Calculated properties

DFT-r2SCAN gives Cs4NaPbNS3 [P-1] an E$_f$ of -0.93 eV per atom.